{"formula": "amorphous Ta36Si14N50", "xc": "DFT-r2SCAN", "remark": "not checked against measurements; a learned potential made the glass", "mean number of N neighbors of a Si atom (within 2.2 Å)": 2.4}